First-principles data

rhombohedral ordered Ba0.5Sr0.5TiO3 (No. 160)
functional: r²SCAN
ρ: 5.54 g/cc
E_hull (compound itself excluded from the hull): 9 meV atom⁻¹
cohesive energy Ec: 6.45 eV atom⁻¹

Ho2TaNbC4 (Imma)
functional: r²SCAN
ρ: 10.38 g/cc
E_hull (compound itself excluded from the hull): 2 meV atom⁻¹
DOS at EF: 0.15 per eV per atom